formula; space group; system; method; remark; result; experimental value
NaLaC2O6; Pmc21; Si substituting for C (site 1 of 2), 1 in 8; r²SCAN; -; "a-axis length 5.267 angstrom; unit-cell parameter b 6.482 angstrom; lattice parameter c 7.142 angstrom; average of the 3 shortest interatomic distances from the doping site 1.600 angstrom; volume change per atom 1.878 %"; -
HfTaAl4; F-43m, No. 216; neutral Al-on-Ta antisite, cell size N_atoms = 24; GGA-PBEsol; -; density of states within about 0.4 eV of the Fermi energy 0.461 states/eV per atom; -
CsSc2F7; Cmmm, No. 65; neutral F vacancy (site 3 of 3), 30-atom supercell, elemental reference states; r²SCAN+D3(BJ); doubtful: it includes the strain energy of another functional's geometry; formation energy E_f 6.3 eV; -
YMn2Ge2; I4/mmm, No. 139; -; r²SCAN; -; computed band gap Eg 0.0 eV; -
TaV4Mo5; P4/mmm, No. 123; -; HSE; doubtful: it includes the strain energy of another functional's geometry; E_f -0.1 eV per atom; -
Na4SnSe4; P-421c; (101) surface, 10.8 Å film; HSEsol; -; computed band gap Eg 2.6 eV; bulk Na4SnSe4 (tetragonal): band gap = 2.17 eV (single crystal)
Sb6SeTe8; P3m1; Bi substituting for Te (site 7 of 8), 1 in 32; r²SCAN+D3(BJ); -; "a-axis length 4.242 angstrom; average of the 3 shortest interatomic distances from the doping site 3.014 angstrom; volume change per atom -0.466 %"; -
ordered GeS0.5Se0.25Te0.25(11-20); R3m, No. 160; 3.9 Å thick film; HSE; -; computed minimum vertical band gap 1.648 eV; -
Ti4AlSiC2; P-6m2, No. 187; -; MS-B86bl; -; density of states within about 0.4 eV of the Fermi energy 0.379 states/eV per atom; -
NiCu3; P4/mmm, No. 123; -; PBEsol+DMFT; -; "largest paramagnetic-state d-shell local moment at long times 0.245 μB; maximum short-time (τ = 0) d-shell moment 0.992 μB"; -
V4AuCuC2; P-6m2, No. 187; Zn substitutional on Cu, 1-in-4 replacement; r²SCAN; -; density of states within about 0.4 eV of the Fermi energy 0.639 states/eV per atom; -
AuInBi(11-20); P3m1, No. 156; 4.7 Å thick film; MACE-MPA-0 (machine-learned potential); -; surface energy per unit area 0.4 J/m²; -
Ba4Ga3Ge; Pmm2, No. 25; neutral Ba vacancy (next to 8 Ba, 5 Ga and 2 Ge), cell size N_atoms = 32; HSE; -; density of states within about 0.4 eV of the Fermi energy 0.644 states/eV per atom; -
Sc9ZrAl2; P4/mmm, No. 123; In substitutional on Al, 1-in-4 replacement; BEEF-vdW; -; energy of substitution -0.1 eV; -
ordered W0.875Mo0.125; Im-3m, No. 229; neutral W vacancy (next to 8 W), supercell size: 32 atoms, chemical potential limit: W-rich; GGA-PBEsol; doubtful; formation energy E_f 3.6 eV; -
HfWO4; P4/nmm; -; r²SCAN+rVV10; -; density of states within about 0.4 eV of the Fermi energy 0.684 states/eV per atom; -
Ga3N2P(11-20); P3m1, No. 156; 6.8 Å thick film; HSE; -; EA 3.9 eV; -
Zr2TiSn; P4/mmm, No. 123; neutral Ti vacancy, 32-atom supercell, elemental reference states; HSE; doubtful: it includes the strain energy of another functional's geometry; formation energy E_f 1.4 eV; -
TiTa3Co8; P-4m2, No. 115; W substitutional on Ta (next to 12 Co and 4 Ta), 1-in-6 replacement; PET-OMat-S (machine-learned potential); -; energy of substitution 0.7 eV; -
CuAsO2; P-1, No. 2; 2D sheet, 2 monolayers; LDA+U; -; computed band gap Eg 1.8 eV; -
Al2GaPN2; C2, No. 5; -; HSE; -; computed band gap Eg 0.0 eV; -
NbV5MoMn; Amm2, No. 38; -; GGA-PBEsol; -; computed band gap Eg 0.0 eV; -
MgRuIrSn(110); F-43m, No. 216; 8.9 Å thick film; HSE; -; computed band gap Eg 0.0 eV; -
Sc3O; R-3c, No. 167; -; HSE; -; density of states within about 0.2 eV of the Fermi energy 0.818 states/eV per atom; -